DFT results

compound  method  remark  result
the reaction SiH2F* → SiHF* + H* on Ni/Si-terminated NiSi(010) (axes b < a < c)  harmonic transition-state theory on optB88-vdW//rev-vdW-DF2  the same calculation in rev-vdW-DF2 missed its lab check on barriers; the saddle has no imaginary mode on a rigid slab; the barrier may be too low, as DFT didn't follow the whole path  300 °C reverse rate constant per site at unit coverages, log10(k/s⁻¹) 6.8
the reaction SiHCl3* → SiHCl2* + Cl* on Rh(100)  harmonic transition-state theory on RPBE//rev-vdW-DF2  it probably has a faster way to split; further bonds break past the saddle  300 °C reverse rate constant per site at unit coverages, log10(k/s⁻¹) -3.8; log10 γ at 300 °C, γ = reaction probability per gas-surface collision -11.2